DFT results

| Compound | Case | Functional | Remark | Barrier height from the separately adsorbed reactants [eV] |
|---|---|---|---|---|
| reaction Rh(acac)(cod)* + O* → Rh(cyclo[CH2CH2CHCHCH2CHCHCH])(acac)* + OH* on Rh(211) | acac: acetylacetonate, cod: 1,5-cyclooctadiene | r²SCAN+rVV10//rev-vdW-DF2 | the same calculation in rev-vdW-DF2 missed its lab check; the slab's lower magnetic state isn't used; further bonds break past the saddle | 1.41 |
| the reaction CH2CHO* + O* → CH2CO* + OH* on Ir(111) | - | r²SCAN+rVV10//rev-vdW-DF2 | the same calculation in rev-vdW-DF2 missed its lab check; a lower path, on which other bonds change too, may exist | 1.51 |
| the reaction CH3NC(CH2)O* + O* → CH3NC(CH)O* + OH* on Ru(10-11) | - | r²SCAN+rVV10//rev-vdW-DF2 | the same calculation in rev-vdW-DF2 missed its lab check | 1.50 |
| *CH3OH + *F → *CH3O + *HF on Mo(111) | - | rev-vdW-DF2 | this method missed its lab check; a lower minimum lies just before the saddle | 0.40 |